Computed values

Q: What does r2SCAN+rVV10 give for FeH(OH)F2·H2O (C2/m)?
A: The enthalpy of formation is -1.46 eV atom⁻¹.

Q: What does r2SCAN give for Si2BON3 (R32) (species: O2)?
A: The energy liberated on incorporation of O₂ is 5.98 eV per molecule and the O₂ uptake by weight in the first reaction step is 38.4 %.